DFT results

MnBO3 in C2/c was studied in r2SCAN+U, where its D$_{calc}$ equals 4.14 g/cm^3 and its decomposition energy ΔE$_{d}$ (compound minus competing phases) equals -23 meV/atom.

Within r2SCAN+rVV10, KNaLaNbO$_{5}$ in P4/nmm is found to have a D$_{calc}$ of 4.53 g/cm^3, a decomposition energy ΔE$_{d}$ (compound minus competing phases) of -19 meV/atom and a cohesive energy of 6.00 eV per atom.

Within DFT-PBE, Na5LiO3 in Cmme is found to have a D$_{calc}$ of 2.32 g/cm^3, a decomposition energy ΔE$_{d}$ (compound minus competing phases) of 48 meV/atom and a cohesive energy of 3.08 eV per atom.

Within DFT-r2SCAN, FeCoGaSi in F-43m is found to have a D$_{calc}$ of 8.02 g/cm^3, a decomposition energy ΔE$_{d}$ (compound minus competing phases) of 138 meV/atom, a cohesive energy of 4.39 eV per atom and a total DOS at the Fermi energy of 0.21 per eV per atom.

Within DFT-r2SCAN, EuIrGaSn in Amm2 is found to have a D$_{calc}$ of 10.16 g/cm^3, a decomposition energy ΔE$_{d}$ (compound minus competing phases) of 31 meV/atom, a cohesive energy of 4.51 eV per atom and a total DOS at the Fermi energy of 0.71 per eV per atom.

Within r2SCAN+D4, titanium(IV) telluride in P-3m1 is found to have a D$_{calc}$ of 5.94 g/cm^3, a decomposition energy ΔE$_{d}$ (compound minus competing phases) of -30 meV/atom and a total DOS at the Fermi energy of 0.41 per eV per atom. When TiTe2 (CdI2 type, P-3m1) is measured, the density is 6.26 g/cm³ (X-ray diffraction).

caesium hexafluorosilicate in Fm-3m was studied in r2SCAN+rVV10, where its D$_{calc}$ equals 4.00 g/cm^3 and its decomposition energy ΔE$_{d}$ (compound minus competing phases) equals -83 meV/atom.

NaCuMnS$_{2}$ in P3m1 was studied in DFT-PBE, where its D$_{calc}$ equals 3.72 g/cm^3, its decomposition energy ΔE$_{d}$ (compound minus competing phases) equals 0 meV/atom and its cohesive energy equals 3.62 eV per atom.

CrTi3O8 in Cmmm was studied in DFT-r2SCAN, where its D$_{calc}$ equals 4.41 g/cm^3, its decomposition energy ΔE$_{d}$ (compound minus competing phases) equals 50 meV/atom and its cohesive energy equals 6.35 eV per atom.

Within r2SCAN+rVV10, CsPb$_{2}$Br$_{5}$ in P4/mbm is found to have a D$_{calc}$ of 5.68 g/cm^3, a decomposition energy ΔE$_{d}$ (compound minus competing phases) of 11 meV/atom and a cohesive energy of 3.13 eV per atom.

Cs3CuAu2Sb2 in C2/m was studied in r2SCAN+rVV10, where its D$_{calc}$ equals 6.52 g/cm^3, its decomposition energy ΔE$_{d}$ (compound minus competing phases) equals 41 meV/atom and its cohesive energy equals 2.93 eV per atom.

Li$_{2}$BaSi in Pmmn was studied in DFT-r2SCAN, where its D$_{calc}$ equals 3.01 g/cm^3, its decomposition energy ΔE$_{d}$ (compound minus competing phases) equals -24 meV/atom, its cohesive energy equals 2.81 eV per atom and its total DOS at the Fermi energy equals 0.08 per eV per atom. Experimentally, it has a density of 2.99 g/cm³ (X-ray density).

BeSiF$_{6}$ in Fm-3m was studied in DFT-r2SCAN, where its D$_{calc}$ equals 3.11 g/cm^3, its decomposition energy ΔE$_{d}$ (compound minus competing phases) equals 124 meV/atom and its cohesive energy equals 5.02 eV per atom.

Within r2SCAN+U, NaCo2F8 in P-1, No. 2 is found to have a D$_{calc}$ of 3.38 g/cm^3 and a decomposition energy ΔE$_{d}$ (compound minus competing phases) of 24 meV/atom.

ScCrN$_{2}$ in Fmmm was studied in r2SCAN+rVV10, where its D$_{calc}$ equals 5.21 g/cm^3, its decomposition energy ΔE$_{d}$ (compound minus competing phases) equals 20 meV/atom and its cohesive energy equals 5.98 eV per atom.

CdThBr6 in P-31c was studied in r2SCAN+rVV10, where its D$_{calc}$ equals 5.06 g/cm^3, its decomposition energy ΔE$_{d}$ (compound minus competing phases) equals 50 meV/atom and its cohesive energy equals 3.65 eV per atom.